Calculated properties

α-quartz SiO2(10-10) with 7.6 vicinal silanols per nm², etch step (*O)3SiF + HF(g) + H2O(g) → (*O)2SiF2 + *OH + H2O(g) (HF breaking the Si-O back bond, with H2O as the proton's relay), 1.31 nm² surface cell by ωB97M-V//r2SCAN+rVV10 (remark: not checked against measurements; the reference surface relaxed to a lower form) => E_coads of both molecules before reaction (negative if bound) -1.26 eV, reaction energy from the separated reactants to the separated products 0.10 eV, ΔE (separated reactants → separated products, best site) -0.33 eV, reaction energy to the adsorbed products, referenced to the separated reactants, excluding desorption -0.38 eV